Calculations on an O atom (bonded to 1 In and 2 Ga; 2.70 Å from the defect) at interstitial H (charge -1; as H on metal; nearest metals Ga at 1.6 Å, In at 2.1 Å, Ga at 3.0 Å, Ga at 3.1 Å and Ga at 3.4 Å) in a-InGaO (In:Ga = 2:1) with DFT (r2SCAN) (remark: such values missed their lab check; a learned potential made the glass; usually not the lowest form at this charge) yield a ¹⁷O QCC (C_Q) of 3.96 MHz and a η_Q of 0.47.
With HSE06 on r2SCAN geometries, we obtain for an O atom (bonded to 4 Zn; 3.70 Å from the defect) at interstitial H (charge +1; as a hydroxyl; nearest metals Zn at 2.4 Å, Zn at 2.4 Å, Zn at 2.5 Å, In at 2.7 Å and Zn at 2.7 Å) in a-InZnO (In:Zn = 1:5) (remark: such values missed their lab check; a learned potential made the glass) a ¹⁷O QCC (C_Q) of 1.13 MHz.
Calculations on a shorted MIM capacitor with a wurtzite Al0.67Sc0.33N(0001) dielectric and Pt(111) electrodes (8 cation planes thick, ordered alloy with zigzag chains of the rarer cation, fcc Pt strained to fit the film, abrupt single-domain model, with Ga in place of all the outermost cations at its top interface, polarized toward the top interface) with LDA on r2SCAN+rVV10 geometries (remark: the same calculation in HSE06 missed its lab check) yield an n-type Schottky barrier with polarisation pointing away from the interface of 1.44 eV, an electron injection barrier at the electrode to which the polarization points of 1.87 eV, a hole SBH at the interface on the tail side of the polarization vector of 1.31 eV and a hole barrier Φ_h at the interface with positive bound polarization charge of 0.88 eV.
Calculations on the etch step *InF3 + *O + HF(g) + H2O(g) → *InF3-F + *O-H + H2O(g) (HF splitting its H-F bond over InF3 and O, with H2O as the proton's relay) on bixbyite In2O3(111) fluorinated to 10.1 F nm⁻² (at a site with one In that starts bonded to O at 2.09, O at 2.17, O at 2.29, F at 2.11, F at 2.16 and F at 2.24 Å, 1.78 nm² cell) with r2SCAN+rVV10 (remark: a surface atom is also pulled from its site; the surface has many forms, and lower ones may exist) yield a Δμ_⊥ per cell (outward positive, post-step minus pre-step surface, any gas product gone) of 0.08 e Å.
Calculations on Cl trapped at a vacancy of Pt in PtAl2 [Fm-3m] with RPBE on rescaled r2SCAN geometries (remark: not checked against measurements; the lowest interstitial has a host atom off its site, which may take a high barrier to reach; in the undisturbed crystal it would dissolve less, bind to vacancies much more strongly and perhaps move faster) yield a log10 of the vacancy concentration per host atom required to trap 50% of the Cl at 100 °C of -28.1, a log10 of the vacancy concentration per host atom required to trap 50% of the Cl at 400 °C of -15.7 and a log10 of the vacancy concentration per host atom required to trap 50% of the Cl at 800 °C of -9.9.
With ωB97M-V/SMD//B3LYP-D4, we obtain for the aqueous cleavage of the Si-O bond of Si(C2H5)(CH3)2-OSiH3 (a cluster model of a silylated oxide or low-k film) by water (3 further explicit waters, in pure water, direct path with no adduct) (remark: this method missed its lab check) a ΔG‡ at 25 °C (maximum rise in G from the reactants or any prior minimum) of 136.1 kJ/mol and a per-bond log10 TST rate (rate in s⁻¹) in water alone at T = 25 °C of -11.0.
With DFT (PBEsol), we obtain for anti-site disordering in Al3Zr4 [P6/mmm, #191] (long-range order parameter S = 0.01, with 1 fully ordered and 0 fully disordered) (remark: the lattice partly rebuilt itself on relaxing; a cell changed shape, which a film might not allow) an electronic density of states at the Fermi energy, N(E_F) of 0.83 states/(eV atom) and a total energy per atom referenced to the perfect lattice of 0.244 eV/atom.
Calculations on a cadmium substitutional on gallium complexed with a zinc substitutional on gallium in wurtzite GaN [P63mc, #186] (overall spin moment 1 μB when the defect charge is -1, 0 μB when it is -2, metastable arrangement when it is -2) with HISS (remark: the pair isn't bound at some charges; such barriers missed their lab check, and real ones can be far lower) yield a ΔE_b for electron capture, q = -1 (classical, from potential energy curves along the configuration coordinate) of 1.19 eV, a Marcus barrier for conduction-band electron capture by the -1 charge state of 1.66 eV and a Marcus activation energy for hole capture by the defect in charge state -2 of 0.47 eV.
With hybrid DFT (HSE06), we obtain for a nickel interstitial in α-Al2O3 [R-3c, #167] (charge -1, spin 1/2, about C1 symmetry, nucleus: Ni with 3 O at 1.97 to 2.22 Å and 4 Al at 2.18 to 2.28 Å, part of the defect and with the most spin) (remark: transition-metal guests' couplings missed their lab check; this charge is never the stable one) a ⁶¹Ni principal hyperfine coupling constant of smallest magnitude of -762 MHz, an intermediate-magnitude principal value of the ⁶¹Ni hyperfine tensor of -775 MHz, a largest-magnitude principal value of the ⁶¹Ni hyperfine tensor of -817 MHz and a core-polarization contribution to the ⁶¹Ni isotropic hyperfine coupling constant of -3.87 MHz.
With DFT (r2SCAN), we obtain for an O atom (neighbours Zn at 1.93 Å (which has 4 O), Zn at 2.04 Å (4 O), In at 2.20 Å (5 O), In at 2.43 Å (6 O); 2.5 Å from the defect) at an O vacancy holding one H (charge +1; as H on metal; the missing O was bonded to 2 In and 2 Zn; nearest metals Zn at 1.9 Å, In at 2.1 Å, In at 2.2 Å, Zn at 2.3 Å and Zn at 3.0 Å) in a-InZnO (In:Zn = 1:1) (remark: not checked against measurements; a learned potential made the glass; without the cell's charged background, about 0.2 eV higher per unit of positive charge; with the core hole its sign may differ) an O 1s binding energy shift without final-state effects, relative to the O average in the defect-free film of 0.36 eV and a ΔE_B(O 1s, initial state) with respect to the same site in the defect-free cell of 0.38 eV.
With HSE06-D3(BJ)//r2SCAN+rVV10, we obtain for the reaction O-WCl4* + N2H4 → O-WCl3(NHNH2)* + HCl (co-reactant's ligand exchange; following O-H* + WCl5 → O-WCl4* + HCl; the grafted W is bonded to one O and one OH of the surface) on hydroxylated α-cristobalite SiO2(101) with 4.9 single silanols per nm² (1.63 nm² surface cell) (remark: not checked against measurements) an E_ads before reaction (negative = bound) of -1.80 eV and a reaction energy at the most stable site found, from separated reactants to separated products of -0.43 eV.
With DFT (PBEsol), we obtain for a 4-atom Al cluster on bare TiC(100) (unreacted with the surface) (remark: the same calculation in r2SCAN+rVV10 missed its lab check) a flat-lying to heaped or upright conversion energy of 1.60 eV.
With HSE06-D3(BJ) on r2SCAN+rVV10 geometries, we obtain for one Cl atom on free-standing graphene with a divacancy whose 4 rim atoms each carry one H (as landed) a net magnetic moment of 1 μB.
With PBEsol on r2SCAN geometries, we obtain for a gold interstitial in Ni3Si [Pm-3m, #221] (remark: not checked against measurements; it pushes an atom of Ni off its site) an E_sol(Au) vs. bulk Au of 4.67 eV.
Calculations on one impact of a neutral 25 eV Ne atom on surface-fluorinated monoclinic HfO2(-111) (F areal density 18.3 nm⁻²) (incidence: normal, impact parameters: 1.14 Å (F, 1.0 Å above origin) and 1.30 Å (Hf, 0.5 Å below origin), slab temperature: 0 K, depth origin: topmost host atom, positive downward) with r2SCAN molecular dynamics (remark: one trajectory, not a mean) yield a kinetic energy of the target slab 31.8 fs into the simulation of 6.94 eV, a kinetic energy of the target slab 65.4 fs into the simulation of 8.04 eV, a kinetic energy of the target slab 107.3 fs into the simulation of 8.84 eV, a kinetic energy of the target slab 149 fs into the simulation of 8.57 eV and a kinetic energy of the target slab 223.6 fs into the simulation of 7.74 eV.
Calculations on Al(Me-amd)(C2H5)2 on the Al-terminated NiAl(100) surface (Me-amd: N,N'-dimethylacetamidinate) with r2SCAN+rVV10//rev-vdW-DF2 (remark: the same calculation in rev-vdW-DF2 missed its lab check on binding energies; a bond is so stretched that an adsorbate may be little more than its pieces) yield a Gibbs adsorption energy within the harmonic approximation at 200 °C and 10 Pa of -1.74 eV, a Gibbs adsorption energy within the harmonic approximation at 300 °C and 10 Pa of -1.36 eV and a Gibbs adsorption energy within the harmonic approximation at 400 °C and 10 Pa of -0.99 eV.
With HSE06 on r2SCAN geometries, we obtain for an O atom (bonded to 1 In and 3 Zn; to 1 In and 4 Zn without the defect; 3.40 Å from the defect) at an O vacancy with one H 3.7 Å away (charge -1; as H on metal; the missing O was bonded to 4 Zn; the metals nearest to the vacant site are Zn at 1.3 Å, Zn at 1.7 Å, Zn at 1.7 Å, Zn at 2.8 Å and In at 3.3 Å) in amorphous In-Zn oxide (In:Zn = 1:3) (remark: such values missed their lab check; a learned potential made the glass; it may ionize in a larger cell; metals trap two of the electrons, and in HSE06 such forms are almost never as stable as charge +1; includes a lasting rearrangement of the glass) a ¹⁷O QCC (C_Q) of 5.50 MHz.
Calculations on the gas-phase dissociative ionization e⁻ + MgCl(SMe) → MgCl + SMe⁺ (rearranged) + 2 e⁻ with B2GP-PLYP-D3(BJ)//ωB97X-D3(BJ) (remark: not checked against measurements) yield a thermochemical onset at 0 K of 11.02 eV.
Calculations on Ag on Zr's site in monoclinic ZrO2 [P21/c] (net spin 1 μB at charge -2 and 0 μB at charge -3) with hybrid DFT (HSE06) (remark: such values missed their lab check) yield a free-to-bound emission linewidth at 0 K (electron capture in charge state -2) of 0.47 eV.
With HSE06 on r2SCAN geometries, we obtain for a Zn atom (bonded to 4 O; 2.97 Å from the defect) at an O vacancy (charge +2; the missing O was bonded to 2 In and 1 Ga; nearest metals In at 1.7 Å, Ga at 2.1 Å, In at 2.5 Å, Ga at 2.8 Å and Zn at 3.0 Å) in In-Ga-Zn oxide (amorphous, 2:3:1 metal atomic ratio) (remark: such values missed their lab check; a learned potential made the glass; includes a lasting rearrangement of the glass) a ⁶⁷Zn C_Q of 28.7 MHz.
Calculations on interstitial H in amorphous In-W-O with an In/W atomic ratio of 14/1 (structure 6, 156 atoms per cell) with DD-PBE0 + transition-state theory with r2SCAN prefactors (remark: a learned potential made the glass; the activation energy is too high, to judge by measurements on In-Ga-Zn oxides) yield a log10(D [cm²/s]) (q = +1, T = 100 °C) of -20.9, a log10(D [cm²/s]) (q = +1, T = 200 °C) of -16.8, a log10(D [cm²/s]) (q = +1, T = 300 °C) of -14.2 and a log10(D [cm²/s]) (q = +1, T = 400 °C) of -12.3.
Calculations on water attack on the Si-O bond of SiF2-O in the SiF2O(SiH2O) ring (cluster model for strained SiO2), aided by H3PO4, in aqueous solution (microsolvated by 3 extra waters, 1 mol/L etchant, associative route, not the most favorable path found) with ωB97M-V/C-PCM//B3LYP-D4 (remark: this method missed its lab check; rough, as a constrained structure stands in for a saddle) yield a ΔG‡ at 25 °C (maximum rise in G from the reactants or any prior minimum) of 29.3 kJ/mol.
Calculations on In–O bond cleavage in In(OH)2(H2O)-OIn(OH)2(H2O) (a cluster model of In2O3) by OH⁻ in aqueous solution (hydrolysis in 1 M etchant with 3 extra explicit solvent waters) with ωB97M-V/SMD//B3LYP-D4 (remark: this method missed its lab check; the metal has fewer neighbors than in many solids, so may react far more easily than its film; the metal may hold too few waters; ωB97M-V's barriers on metals are below measured ones; forms with a further bridge, which can be much lower, were left out) yield a gas-phase ΔE_el part of the activation Gibbs energy at 25 °C of 0.2 kJ/mol, a continuum solvation component of the Gibbs free energy barrier at 25 °C of 34.7 kJ/mol, a zero-point energy contribution to the Gibbs free energy of activation at 25 °C of -0.8 kJ/mol, a ΔH_therm contribution to ΔG‡(25 °C) of -1.2 kJ/mol and a contribution of the entropy of activation to ΔG‡ at 25 °C (−TΔS‡) of -0.2 kJ/mol.
Calculations on an O atom (of a hydroxyl; neighbours In at 2.11 Å (which has 5 O), In at 2.12 Å (6 O); H at 0.973 Å; 0.97 Å from the defect) at interstitial H (charge +1; as a hydroxyl; nearest metals In at 2.7 Å, In at 2.7 Å, In at 2.8 Å, Ga at 3.0 Å and Ga at 3.4 Å) in a-InGaO (In:Ga = 1:1) (spectrum broadened by 1 eV, photon energies calibrated using the experimental ZnO peak) with LAK with a full core hole on r2SCAN geometries (remark: such values missed their lab check; a learned potential made the glass) yield an O K-edge onset energy (σ = 0.25 Mb) of 533.26 eV, an O K-edge absorption centroid position in the 528–548 eV window of 539.48 eV, an O K-edge XAS peak position (1st of 3 peaks) of 534.9 eV, an O K-edge NEXAFS peak energy (2nd peak out of 3) of 537.3 eV and an energy of the 3rd of 3 absorption maxima at the oxygen K edge of 538.8 eV.
With HSE06-D3(BJ)//r2SCAN+rVV10, we obtain for the etch step (*Si)2(*SiH)SiI + I2(g) → (*Si)(*SiH)SiI2 + *SiI (I2 breaking the Si-Si back bond) on (2×1) Si(100) with one hydrogen atom chemisorbed on each atom of the surface dimers (1.18 nm² surface cell) (remark: its k-points omit Γ, so the gap may be too wide) a computed pre-reaction bandgap of the thin slab with surface states of 2.11 eV, a HOMO level of the slab before the etch step (E_vac = 0) of -5.70 eV, a LUMO level of the slab before the etch step (E_vac = 0) of -3.59 eV and a computed thin-slab energy gap with the products still on the surface, taking surface states into account of 1.92 eV.
With r2SCAN on HSE06 geometries, we obtain for an yttrium substitutional on silicon in zincblende SiGe [F-43m, #216] (an ordered alloy, charge 0, spin 1/2, about Cs symmetry, nucleus: Si with 4 Ge at 2.39 to 2.42 Å and 1 Y at 3.33 Å, 2.39 Å from the atom with the most spin) (remark: sensitive to the k-mesh; the isotropic part lacks core polarization) a ²⁹Si isotropic hf coupling (A_xx + A_yy + A_zz)/3 of -17.1 MHz and a b(²⁹Si) (A∥ = a + 2b) of -1.95 MHz.
With HSE06 on r2SCAN geometries, we obtain for an O atom (bonded to 2 Ga and 2 Zn; 3.21 Å from the defect) at interstitial H (charge -1; as H on metal; nearest metals Zn at 1.6 Å, Zn at 1.7 Å, Zn at 2.5 Å, Zn at 3.0 Å and Ga at 3.0 Å) in a-GaZnO (Ga:Zn = 1:5) (remark: such values missed their lab check; a learned potential made the glass; usually not the lowest form at this charge; includes a lasting rearrangement of the glass) a ¹⁷O QCC (C_Q) of 3.17 MHz.
Calculations on vacancy-compensated Sr-doped Pca2₁ Hf0.5Zr0.5O2, Sr on 6.25% of cation sites and vacancies on 3.12% of O sites ((001) film, equibiaxial strain -2%, one SQS realization (Hf15Zr15Sr2O62), lowest unconstrained path found for polarization switching in 32 f.u.) with DFT (r2SCAN) (remark: not checked against measurements; the path passes a structure below both polar states) yield an energy barrier to polarisation reversal, ΔE_b of 12.7 meV per formula unit.
With DFT (PBEsol), we obtain for the band of the antisymmetric Si-N stretch of N bonded to Hf and two Si (one mode per cell) at the reacting site after the step N-HfCl3* + N2H4 → N-HfCl2(NHNH2)* + HCl (earlier: HfCl4 binds at N-H and loses Cl as HCl) on β-Si3N4(0001) surface terminated with 6.0 NH2 and 6.0 NH per nm² (cell area 1.5 nm²) (remark: not checked against measurements; the product may have lower forms; rough, from few k-points) an I_IR per cell (in-plane, x + y) of 650 km/mol.
Calculations on CH2C(C)O adsorbed on Al/Cu-terminated η2-CuAl(001) (axes b < c < a) with optB88-vdW//rev-vdW-DF2 (remark: the same calculation in rev-vdW-DF2 missed its lab check) yield a formation energy relative to CH4(g), H2O(g) and H2(g) of 2.71 eV.
Calculations on the reaction Ni(CH2CHCH2)(Cp)* → Ni(CH2CCH2)(Cp)* + H* on Si-terminated NiSi2(111) precovered with 15.6 Ni per nm² (surface cell area 1.15 nm²) with harmonic transition-state theory on rev-vdW-DF2 (remark: this method missed its lab check on clean surfaces' barriers; may be too fast, as any rise to the separated fragments isn't counted) yield a log10 k_f(200 °C) in s⁻¹ of 2.2, a log10 k_f(300 °C) in s⁻¹ of 4.1, a log10 k_f(400 °C) in s⁻¹ of 5.4 and a log10 of the reactive sticking coefficient at 300 °C of 0.0.
With rev-vdW-DF2, we obtain for an ordered monolayer of the phosphonic acid C7H9O3P (R-PO(OH)2 → RPO3H* + ½ H2, R = benzyl) on pristine Al(111) (molecular coverage 4.84 nm⁻², 2 per periodic cell) (remark: this kind of calculation missed its lab check; such changes were mostly too negative; a thicker slab binds a little more weakly) a work function shift relative to the uncoated surface of -1.69 eV.